First-principles data

B1 Mg2 in R3m, (01-12) facet, top layer half a layer of Mg, then B / r2SCAN / E_vac − EF 3.6 eV
ZrIrSi in Pnma, (001) surface, ending in Ir over Si / r2SCAN / E_vac − EF 4.3 eV